Computed values

* Cr2Ni13 (space group P-1), neutral Ni vacancy (site 5 of 7), 30-atom host supercell: HSE06 DOS near E_F (about ±0.4 eV) 0.330 states/eV per atom, spin polarisation in the vicinity of the Fermi level -13.36 %, total spin moment m_s of the cell 32.37 μB, largest local magnetic moment (spin contribution) 3.244 μB
* V2Ir9Cu (space group P4/mmm): optB86b-vdW DOS near E_F (about ±0.4 eV) 0.814 states/eV per atom